DFT results

| formula | space group | method | remark | result |
|---|---|---|---|---|
| monoclinic Co₅Li₄O₁₀ | C2/m | DFT (r2SCAN) | the magnetic order is undecided | magnetic moment per atom 0.05 μB/atom |
| tetragonal CrCsO₂ | I4̄ | DFT (r2SCAN) | - | density ρ 4.97 g/cc; E_compound − E_competing phases 140 meV atom⁻¹; cohesive energy 4.35 eV atom⁻¹ |
| MnNi6BeTe | Amm2 | r2SCAN+rVV10 | - | formation energy from the elements -0.18 eV atom⁻¹ |
| monoclinic CrMnLiO₃ | C2 | PBEsol+U | - | frequency of the most intense infrared-active mode 441 1/cm; IR intensity of the strongest mode 760 km/mol per formula unit; summed intensity of all IR-active modes per unit volume 72.38 km/mol per Å³; relative contribution of the strongest band to the total infrared intensity 18 %; maximum phonon frequency ω_max at the Gamma point (no NAC) 548 1/cm |